{"compound": "RuSnBaO₅", "space_group": "P6̄m2", "method": "DFT-r2SCAN", "calculated band gap [eV]": 0.15}